Calculated properties

compound & symmetry & case & theory & electron band mass [m0] \\
\hline
orthorhombic Ti2PbBaO6 & #26 & superlattice with 2/2 periodicity & GGA-PBEsol & 0.74 \\